{"compound": "Pt6SnY2", "space_group": "C2/m", "method": "r2SCAN meta-GGA", "CIELAB lightness L*": 80, "a* coordinate in CIELAB color space": -1, "CIELAB b*": 2, "CIELAB chroma C*": 2}
{"compound": "SmAsTe", "space_group": "Pnma", "method": "r²SCAN+rVV10 shifted to the HSE06 gap", "refractive index extrapolated to infinite wavelength": 4.16, "high-frequency dielectric constant ε_∞": 17.3, "refractive index at 589 nm": 4.23, "long-wavelength Δn": 0.538, "Δn at 589 nm": 1.075, "direct absorption edge (α = 1 μm⁻¹) [eV]": 0.55}
{"compound": "LaNi5Zn7", "space_group": "Imm2", "method": "r2SCAN meta-GGA", "mean atomic volume [Å³/atom]": 13.9}
{"compound": "MoS2Se2V", "space_group": "P-6m2", "method": "r²SCAN with spin–orbit coupling", "m_L(V) with spins along the c direction [μ_B]": -0.006, "V orbital magnetic moment (spin quantization axis along b) [μ_B]": -0.006}